DFT results

compound & space group & system & functional & remark & resistivity at 295 K for a film thickness of 5 nm [uOhm cm] & resistivity at 295 K for a film thickness of 10 nm [uOhm cm] & resistivity at 295 K for a film thickness of 20 nm [uOhm cm] \\
\hline
LaNi2Si & R-3m & (10-11) top surface, current along [-12-10], single crystal with fully diffuse surfaces & r2SCAN + a Boltzmann size-effect model & not checked against measurements; its bulk resistivity comes from a calculation that missed its lab check & 23.7 & 17.9 & 14.9 \\